r²SCAN run on BaSrZr2O6 [P4/mmm] (remark: doubtful: it includes the strain energy of another functional's geometry) finished: structural energy difference relative to the Fm-3m form = -3.59 meV atom⁻¹